Simulation summary

When BaSnTeO6 in P-31c is calculated with r2SCAN shifted to the HSE06 gap, the refractive index at 589 nm (across c) is 1.82 and the refractive index at 589 nm (along c) is 1.79.
When FeV₂Se₄ in C2/m is calculated with r2SCAN, the mean Bader basin volume (Fe) is 11.2 Å³, the mean Bader basin volume (V) is 10.6 Å³ and the mean Bader basin volume (Se) is 25.7 Å³.
We ran r2SCAN on Sr₂Rh₂Zn₁₅ in R-3m and found that its formation energy is -0.3 eV per atom.
When La₃MgAl₈ in R3m is calculated with r2SCAN, the resistivity times mean free path along worst axis is 25.5 ×10⁻¹⁶ Ω m².
When Na2NbS3 in P-1 is calculated with r2SCAN, the volume is 20 Å³ per atom.
We ran r2SCAN on Y2Au2Sn in P42/mnm and found that its nearest neighbours (Au–Au) is 2.83 Å, its nearest neighbours (Y–Au) is 2.92 Å and its nearest neighbours (Au–Sn) is 3.10 Å.
We ran r2SCAN on Fe₃Co₂ in I4/mmm and found that its mean Bader charge (Fe) is 0.17 e and its mean Bader charge (Co) is -0.26 e.
When CuMn(SeO₄)₂ in C2/m is calculated with r2SCAN+U, the electron density of states mass is 2.7 m_e, the effective density of conduction states at 300 K is 1.1e+20 per cm³, the distance to the next conduction band of its spin is 2.00 eV, the hole mass is 7.3 m_e, the hole density of states mass is 7.0 m_e and the effective density of valence states at 300 K is 4.6e+20 per cm³.
When RbTiBr₃ in P-1 is calculated with r2SCAN+U+rVV10, the elastic constant (C45) is 0.7 GPa, the elastic constant (C46) is 0.8 GPa and the elastic constant (C56) is 2.5 GPa.
We ran r2SCAN+U+rVV10 on MoF₄ in P1 and found that its Neel temperature is 26 K, its mean field temperature is 52 K, its Curie Weiss temperature is -27 K, its magnon bandwidth is 15 meV, its fastest magnon speed is 4.5 km/s and its slowest magnon speed is 0.88 km/s.
When NaCa₂RhO₄ in Cmmm is calculated with r2SCAN shifted to the HSE06 gap, the calculated onset above band gap is 0.51 eV, the onset of direct absorption at 10 per μm is 3.88 eV, the direct absorption at 589 nm is 0.00 per μm and the efficiency of an ideal solar cell 0.5 μm thick by direct absorption is 2.1 %.
When Rb₂Ag₂SeS in Amm2 is calculated with r2SCAN+rVV10 shifted to the HSE06 gap, the refractive index at long wavelengths is 2.07, the electronic permittivity is 4.29, the refractive index at 589 nm is 2.22, the birefringence at long wavelengths is 0.393, the birefringence at 589 nm is 0.568 and the onset of direct absorption at 1 per μm is 2.81 eV.
We ran r2SCAN on Cr₂Ru₃Ir₃ in Pm and found that its net magnetic moment is 0.2 μB per atom.
We ran r2SCAN+U+rVV10 on RbCoAlCl₆ in C2 and found that its electron mass (along b) is 25 m_e.
We ran r2SCAN+rVV10 on MgZnSn₂As₄ in I-4 and found that its distance to the next valence band is 0.00 eV.
We ran r2SCAN shifted to the HSE06 gap on Ag₂ZnF₅ in Cc and found that its refractive index at 589 nm (at 4° from a) is 1.27, its refractive index at 589 nm (along b) is 1.54 and its refractive index at 589 nm (nearly perpendicular to the ab plane) is 1.87.